DFT results

[PBE+D3(BJ)] SnPtS₄ in P2/m, No. 10, two-dimensional crystal, 1 layer thick: electron band mass = 0.52 m0
[PBE+D3] Ga₂SeS, two-dimensional crystal (remark: doubtful): ionization potential = 5.55 eV
[MACE-MPA-0+D3(BJ) (machine-learned potential)] spinel CdGa₂O₄ in Fd3̄m, No. 227, neutral H in an interstitial position, 28-atom supercell, referenced to the pure elements: defect formation energy = 0.60 eV
[DFT-PBEsol] GaAl3P2As2 in P1, Cd substituting for Al (next to 1 As and 3 P), 1 in 12: cell parameter a = 3.953 Å, lattice parameter b = 6.849 Å, lattice parameter c = 6.834 Å, mean dopant–neighbour distance over the 4 closest atoms = 2.534 Å, change in cell volume per atom = 1.122 %